Simulation summary

Formula  System  Method  Calculated bandgap energy [eV]
TiTaS2Te2  atomically thin sheet  DFT-PBEsol  0.00